Computed values

r2SCAN gives the AlY2Si2(110) surface (Immm, #71) a surface energy σ of 1.3 J/m².
r2SCAN+rVV10 predicts that the (001) surface of Ca3La8N9H2 (C2/m) has a surface energy σ of 0.8 J/m².
r2SCAN+rVV10 gives the Ru2YGe2(001) surface (I4/mmm, #139) (same orientation, cut at a different position) a surface energy σ of 1.6 J/m².
r2SCAN gives the Tl5Pt3Cs2(0001) surface (P6/mmm, #191) a surface energy σ of 0.0 J/m².